Computed values

Within r²SCAN ΔSCF on r²SCAN+rVV10 geometries, a Cl atom (bonded to 3 Mo of the surface) of reacted Si(nPr)Cl3 (split into C3H7Cl2Si (on O) and Cl (on Mo)) on p(2×1)-O/Mo(110) (0.5 ML, threefold hollow) (coverage 0.89 per nm²) (remark: not checked against measurements; other products may be lower) is found to have a core-level Cl 2p3/2 binding-energy shift (relative to Cl bonded to Si in gaseous Si(nPr)Cl3, after adding the adsorbate-free surface's work function) of -1.94 eV, an initial-state part of the Cl 2p3/2 shift (relative to Cl bonded to Si in gaseous Si(nPr)Cl3, after adding the adsorbate-free surface's work function) of 1.14 eV and a final-state (screening) part of the Cl 2p3/2 shift (relative to Cl bonded to Si in gaseous Si(nPr)Cl3, after adding the adsorbate-free surface's work function) of -3.08 eV. A Cl atom (bonded to 2 Ru of the surface) of reacted MoO2Cl2 (split into ClMoO2 (on O and Ru) and Cl (on Ru)) on (0001) face of ruthenium with 25% of its hcp hollows filled by oxygen in a 2×2 superstructure (coverage 0.99 per nm²) was studied in RPBE ΔSCF on r²SCAN+rVV10 geometries (remark: not checked against measurements; other products may be lower), where its core-level Cl 2p3/2 binding-energy shift (relative to Cl bonded to Mo in gaseous MoO2Cl2, after adding the adsorbate-free surface's work function) equals -3.08 eV.